Calculated properties

An N atom (bonded to 1 H at 1.01 Å and 2 Si at 1.67 to 1.72 Å; 5.7 Å from the defect's centre; 1.5 Å into the amorphous Si3N4 from the interface) at an N vacancy (charge 0; spin moment 1 μB; 1.2 Å into the amorphous Si3N4 from the interface) in a stack of Si3N4 on Si(111) was studied in PBEsol ΔSCF on HSE06 geometries (remark: atoms' shifts narrowly missed their lab check; one small model of the interface), where its initial-state term of the N 1s XPS chemical shift, measured from the mean peak position within the amorphous Si3N4 layer of the model without the defect equals -0.01 eV and its final-state relaxation component of the nitrogen 1s photoemission shift from the average line inside the amorphous Si3N4 before the defect is introduced equals 0.06 eV.
Ce:Hf0.5Zr0.5O2 in the antipolar Pbca phase, 6.25 cation% Ce (film constrained in plane to the (001) net of the polar phase, biaxially strained by +3%, own lowest-energy orientation, alloy modeled by one Hf15Zr15Ce2O64 SQS) was studied in DFT-r2SCAN (remark: not checked against measurements), where its energy referenced to the polar Pca21 film equals -9.6 meV per formula unit.
An O atom (in C7H9O3Ru; bonded to 2 O) of the adsorbed product of the step O-Ru(EtCp)* + O3 → O-Ru(EtCpO3)* (earlier: Ru(EtCp)(dmpd) binds at O-H and loses dmpd as Hdmpd; dmpd = 2,4-dimethylpentadienyl) on α-cristobalite SiO2(101) with 4.9 Q³ silanols/nm² (adsorbed at a surface density of 0.61 × 10¹⁴ per cm²) was studied in HSE06 ΔSCF on r²SCAN+rVV10 geometries (remark: not checked against measurements; the product may have lower forms; less sure, as electrons probably drifted into a level that the hole pulls down), where its core-level O 1s binding-energy shift relative to O bonded to 2 O in gaseous O3 equals -7.09 eV.
Within LAK on r²SCAN geometries, an In atom (with a share of the trapped electrons; neighbours O at 2.12, 2.15 and 2.26 Å; nearest metal Zn at 2.80 Å; 1.91 Å from the defect) at an O vacancy (charge 0; the missing O was bonded to 2 In and 2 Zn; nearest metals Zn at 1.8 Å, In at 1.9 Å, Zn at 2.1 Å, In at 2.4 Å and Ga at 3.4 Å) in amorphous In-Ga-Zn oxide (In:Ga:Zn = 4:2:3) (remark: such values missed their lab check, which had only other elements; a learned potential made the glass) is found to have an indium-115 quadrupolar coupling C_Q of 318 MHz and an asymmetry parameter of the nuclear quadrupole interaction of 0.33.